Simulation summary

* MgTe/Cd0.375Mg0.625Te, coherently strained to (001)-oriented CdTe: HSE06 with spin–orbit coupling barrier height for electrons going from MgTe to Cd0.375Mg0.625Te -0.444 eV, barrier height for holes going from MgTe to Cd0.375Mg0.625Te -0.272 eV, theoretical energy gap of MgTe 2.935 eV, theoretical energy gap of Cd0.375Mg0.625Te 2.219 eV